Simulation summary

Task: estimate the ωB97M-V/C-PCM//B3LYP-D4 result for the aqueous cleavage of the In-N bond of InCl2(H2O)-NH2 (a cluster model of InN) by OH⁻ (3 further explicit waters, etchant at 1 mol/L, hydrolysis) (remark: this method missed its lab check; the metal has fewer neighbors than in many solids, so may react far more easily than its film; the metal may hold too few waters; ωB97M-V's barriers on metals are below measured ones).
Answer: Δ‡G at 25 °C (greatest increase from the reactants or any preceding local minimum) 43.8 kJ/mol and log10(k_Eyring/s⁻¹) per bond at 25 °C with 1 mol/L etchant 5.1

Task: estimate the HSE result for O vacancy near the amorphous Al2O3/amorphous InGa3Zn2O8 interface (a-InGa3Zn2O8 side, 3.9 Å from interface 2, local coordination 2 Ga + 1 Zn) (remark: one site in one model; the glass itself may hold the carrier; a lower structure may be missing; this method missed its lab check; includes rebonding).
Answer: configuration-coordinate difference ΔQ between the +2 and 0 charge states 19.6 amu^½ Å

Task: estimate the RPBE//PBE0-D3(BJ) result for the gas-phase reaction SiBr2I2 → SiBrI2 + Br (remark: not checked against measurements).
Answer: heat of reaction, ΔH, at 298 K 302.0 kJ/mol

Q: What does one-shot HSE06 on r2SCAN+rVV10 orbitals and geometries give for a free-standing (-111) film of 5 cation layers cut from monoclinic (P21/c) HfO2 (with 4 × (O added as a peroxide) on each face per 44 Å² cell) (remark: not checked against measurements; the k-mesh can miss a band edge)?
A: The electron affinity from the bulk CBM, averaged over both surfaces is 3.94 eV.

Task: estimate the r²SCAN result for the 24 Ga atoms in reduced-density amorphous InGaZnO4 (ρ = 4.75 g cm⁻³) (quenched structure 6, no defects) (remark: not checked against measurements; a learned potential made the glass).
Answer: site-averaged Ga 1s binding energy shift ΔEB neglecting final-state effects for the 22 atoms with a first coordination shell of 4 O, relative to the overall Ga average 0.02 eV

Q: What does a mean-field microkinetic model on rev-vdW-DF2 (worse than guessing on published processes) give for NiSi2 growth by thermal ALD from nickel N,N'-dimethylacetamidinate, Ni(Me-amd)2, and then SiH3Cl on silicon-terminated NiSi2(111) (doses: 10 Pa for 2 s then 100 Pa for 10 s, with 5 s purges, Me-amd: N,N'-dimethylacetamidinate) (remark: this model missed its lab check; growth from the precursor alone may be false; the precursor already loosens a ligand as it lands; the model has no sink for the precursor's carbon, so any that stays limits growth; saturation is unsure, as dense layers rebuild the surface; unlimited, CVD-like growth from an endless supply of gas, off the film's composition, with solid C favoured; the amount may depend on the film's assumed reach)?
A: The net per-cycle Ni growth at 400 °C is 33 atoms/nm² and the net per-cycle Si growth at 400 °C is 45 atoms/nm².

Task: estimate the transition-state theory on PBE0-D3(BJ) result for the gas-phase reaction AlH2F → AlH + HF (remark: not checked against measurements).
Answer: log10 k_uni (s⁻¹) in the high-pressure limit at 200 °C -21.3, log10 k_uni (s⁻¹) in the high-pressure limit at 300 °C -15.2 and log10 k_uni (s⁻¹) in the high-pressure limit at 400 °C -10.8

Task: estimate the r2SCAN+rVV10 result for EtSH adsorbed on bare Si(100), with buckled dimers (p(2×2)) (0.85 intact molecules per nm²) (remark: at best metastable, as a reacted form is lower in r2SCAN+rVV10).
Answer: surface deformation energy 0.20 eV, adsorbate contribution to the deformation energy 0.02 eV, adsorbate-surface interaction energy relative to the deformed fragments -1.64 eV and adsorption energy contribution from nonlocal vdW correlation -0.27 eV

Q: What does CCSD(T)//PBE0-D3(BJ) give for the gas-phase reaction GeH3(NEt2) → GeH2 + HNEt2 (remark: not checked against measurements)?
A: The one-step activation enthalpy at 298 K is 211.3 kJ/mol.

Task: estimate the RPBE on rescaled r2SCAN geometries (VASP) result for Os_Ru at the (111) intrinsic stacking fault in Ru (space group Fm-3m) (relative to the bulk site) (remark: not checked against measurements).
Answer: E_site at d = 1.1 Å from the fault center (hexagonal layer) -0.007 eV and E_seg (cubic stacking, 3.2 Å from the fault midplane) 0.012 eV

Task: estimate the LAK on r2SCAN geometries result for an O atom (bonded to 1 Ga and 2 Zn; 3.86 Å from the defect) at an O vacancy (charge +2; the missing O was bonded to 3 In and 1 Zn; nearest metals In at 2.1 Å, Zn at 2.1 Å, In at 2.3 Å, In at 2.7 Å and In at 3.3 Å) in a-InGaZnO (In:Ga:Zn = 2:1:2) (remark: such values missed their lab check; a learned potential made the glass).
Answer: ¹⁷O quadrupolar coupling constant C_Q 2.24 MHz

Task: estimate the r²SCAN result for the Ag_Cu + C_i defect complex in Cu (space group Fm-3m) (supercell of 108 sites, pair distance 3.06 Å, 3 shared host neighbours, C with 6 neighbouring Cu).
Answer: minimum C-Cu distance 1.91 Å

Task: estimate the RPBE//r2SCAN+rVV10 result for the reaction H* + H* → H2(g) (recombinative desorption) at two neighbouring top atoms (Ga-H and Ga-H) on H-covered (0001) surface of Al0.25Ga0.75N (H on 3 of every 4 surface atoms, 1.04 nm² slab cell) (remark: r2SCAN+rVV10 missed its lab check on barriers; one random arrangement of the alloy).
Answer: activation barrier 2.32 eV and backward barrier from the adsorbed products 0.31 eV

Task: estimate the scalar-relativistic PBE0 result for a free pair of neutral neon and osmium atoms (lowest state found, head-on (180° c.m. scattering), c.m. energies) (remark: not checked against measurements).
Answer: distance of closest approach r0 at E = 300 eV 0.725 Å, distance of closest approach r0 at E = 1000 eV 0.517 Å and distance of closest approach r0 at E = 3000 eV 0.3542 Å

Q: What does scalar-relativistic r2SCAN give for a free pair of neutral chlorine and titanium atoms (lowest electronic state found, unrestricted calculation)?
A: The expectation value of S² at a separation of 1.1 Å is 8.75, the expectation value of S² at a separation of 1.2 Å is 0.75, the expectation value of S² at a separation of 1.3 Å is 0.76, the expectation value of S² at a separation of 1.4 Å is 0.76, the expectation value of S² at a separation of 1.5 Å is 0.77 and the expectation value of S² at a separation of 1.6 Å is 0.79.

Q: What does LAK give for substitutional N_O in the a-HfO2-based stack between W(110) electrodes, O excess 6.2 nm⁻² (interface 1, 1.3 Å from the electrode's outermost plane, site bonded to 1 Hf and 2 W, 8.8×10¹³ /cm²) (remark: one site in one model; only its sign was checked against measurements)?
A: The change in electron barrier height, ΔΦB,n (positive = higher EWF) is 0.01 eV.

Task: estimate the a collision-limit estimate on CCSD(T)//PBE0-D3(BJ) with Lindemann falloff result for the gas-phase reaction Ti(N(CH3)2)2Cl2 → Ti(N(CH3)2)2Cl + Cl (remark: not checked against measurements).
Answer: log10(k_max / s⁻¹) at 300 °C in 100 Pa N2, with k_max an upper bound on the rate constant -23.8

Task: estimate the rev-vdW-DF2//r2SCAN+rVV10 result for the reaction [C2H5O]* + Hf(NMe2)4 → NMe2* + [C2H5O]Hf(NMe2)3 (Hf(NMe2)4 = tetrakis(dimethylamido)hafnium) at a full inhibitor layer of ethanol (bound by EtOH + OH* → C2H5O* + H2O; 5.4 per nm²), less one molecule per cell, on amorphous Al2O3 with 7.2 OH per nm² (1.11 nm² cell) (remark: not checked against measurements; one patch of a glass that a learned potential made; the slab has a lower form).
Answer: reaction energy before product desorption, relative to the separated reactants -0.61 eV

Task: estimate the transition-state theory on r2SCAN+rVV10 (no better than guessing on published processes) result for the initial uptake of bis(cyclopentadienyl)dimethylhafnium after the inhibitor aniline (100 Pa; a full layer wherever it stays) on pristine W(110) compared to a-SiO2 with a surface OH density of 4.1 per nm² (precursor partial pressure 10 Pa) (remark: this method missed its lab check on sticking probabilities; first steps on ideal surfaces, not a film's selectivity; one patch of a glass that a learned potential made; the slab has a lower form; this approach missed its lab check on selectivity; uptake on W(110) is rough).
Answer: log10 of the uptake rate ratio of W(110) to SiO2 at 150 °C -5.0, log10 of the uptake rate ratio of W(110) to SiO2 at 250 °C -5.5 and log10 of the uptake rate ratio of W(110) to SiO2 at 350 °C -5.6

Q: What does RPBE//rev-vdW-DF2 give for the conversion of one adsorbed C2H2 to 2 adsorbed CH species on the rhodium (111) surface precovered by CHC at an areal density of 3.0 per nm² (1.01 nm² surface supercell) (remark: not checked against measurements)?
A: The reaction energy for separately adsorbed reactants and products is -0.59 eV.

Q: What does r2SCAN+rVV10 give for one Cl2 molecule in bridged organosilica glass (SiCOH) with 25% CH2 and 75% O bridges (simulated as Si32C16O48H32) (most favorable site in one cell, center to nearest glass atom 3.25 Å before insertion, shortest contact after insertion 2.90 Å for Cl–O) (remark: not checked against measurements; the glass is a bond-switching model; for the intact gas, which may also react with the glass)?
A: The solution energy (relative to the free gas, negative if bound) is -0.62 eV and the zero-point correction to the dissolution energy is 0.02 eV.

Task: estimate the CCSD(T)//ωB97X-D3(BJ) result for the electron-attachment-induced cleavage of vapor-phase BrF2 into neutral BrF and the atomic fluorine anion (remark: not checked against measurements).
Answer: thermochemical reaction threshold ΔE(0 K) -2.19 eV

Q: What does transition-state theory on ωB97M-V//r2SCAN+rVV10 give for bis(tert-butylimido)bis(dimethylamido)molybdenum adsorbed on a full inhibitor layer of butylphosphonic acid (bound by BuPO3H2 + OH* → PC4H10O3* + H2O; 3.4 per nm²) on a-SiO2 (4.1 OH/nm²) (1.45 nm² supercell, gas pressure 10 Pa) (remark: not checked against measurements; one patch of a glass that a learned potential made; the slab has a lower form; with estimated vibrations)?
A: The common logarithm of the fraction of sites occupied by the intact molecule at equilibrium at 250 °C, disregarding reactions is -6.4.

Q: What does PBE0-D3(BJ)//ωB97X-D3(BJ) give for gaseous MoFCl2⁺ (triplet, cation of: dichlorofluoromolybdenum) (remark: the singlet is spin-contaminated, so the true gap is probably about twice this)?
A: The S–T gap E_singlet − E_triplet (without ZPVE) is 0.28 eV.

Q: What does scalar-relativistic r2SCAN give for a free pair of neutral silicon and molybdenum atoms (lowest state found, positive when the dipole vector (− to +) points toward Mo)?
A: The net electric dipole at a pair distance of 1.1 Å is 2.08 D, the net electric dipole at a pair distance of 1.2 Å is 2.18 D, the net electric dipole at a pair distance of 1.3 Å is -1.45 D, the net electric dipole at a pair distance of 1.4 Å is -0.65 D, the net electric dipole at a pair distance of 1.5 Å is -0.05 D and the net electric dipole at a pair distance of 1.6 Å is 0.43 D.

Task: estimate the ωB97M-V//ωB97X-D3(BJ) result for the gas-phase dissociation SiH2(SiMe3)⁺ → SiH(SiMe3) + H⁺ (remark: not checked against measurements).
Answer: D(0 K) 9.54 eV

Task: estimate the rev-vdW-DF2 result for BH2/Mo(321) (remark: this method missed its lab check).
Answer: energy of formation from BH3(g) and H2(g) -2.75 eV

Q: What does harmonic transition-state theory on RPBE//rev-vdW-DF2 give for CH3C(N)NC(ads) → CH3CN(ads) + CN(ads) on mixed-terminated (Al/Co) CoAl(110) (remark: the program warned about an electronic state)?
A: The log10(k1/s⁻¹), forward step, T = 200 °C is 2.1, the log10(k1/s⁻¹), forward step, T = 300 °C is 4.0 and the log10(k1/s⁻¹), forward step, T = 400 °C is 5.3.

Task: estimate the r2SCAN on r2SCAN+rVV10 geometries result for an O atom (in C2H3O; bonded to C, and to Si of the surface) of reacted acetic acid (split into C2H3O (on N and Si) and OH (on Si)) on clean β-Si3N4(0001) slab (surface coverage 0.67 nm⁻²) (remark: the surface is metastable, as it has a lower form; other products may be lower).
Answer: Bader charge on O in the ground state -1.35 e

Q: What does scalar-relativistic PBE0 give for an isolated pair of neutral H and Sb atoms (lowest electronic state found, relative to the separate atoms) (remark: not checked against measurements)?
A: The interatomic potential energy U(r) at r = 0.6 Å is 70.84 eV, the interatomic potential energy U(r) at r = 0.7 Å is 43.53 eV, the interatomic potential energy U(r) at r = 0.8 Å is 26.92 eV, the interatomic potential energy U(r) at r = 0.9 Å is 16.21 eV, the interatomic potential energy U(r) at r = 1 Å is 9.180 eV and the interatomic potential energy U(r) at r = 1.1 Å is 4.569 eV.

Task: estimate the B2GP-PLYP-D3(BJ)//ωB97X-D3(BJ) result for the gas-phase ion-pair formation e⁻ + AsCl2(OEt) → AsCl(OEt)⁺ + Cl⁻ + e⁻ (remark: not checked against measurements).
Answer: thermochemical reaction threshold ΔE(0 K) 7.40 eV

Q: What does r2SCAN + SOC + Boltzmann transport with a constant mean free path give for Ba1 Ni2 P2 (space group I4/mmm) (at the r2SCAN equilibrium geometry) (remark: not checked against measurements)?
A: The orbital MR (B ⊥ I, Bλ = 100 T nm, three-axis average) is 0.74 %, the orbital MR (B ⊥ I, Bλ = 1000 T nm, three-axis average) is 33 %, the orbital Δρ∥/ρ0 averaged over three axes at Bℓ = 100 T·nm is 0.21 % and the orbital Δρ∥/ρ0 averaged over three axes at Bℓ = 1000 T·nm is 10 %.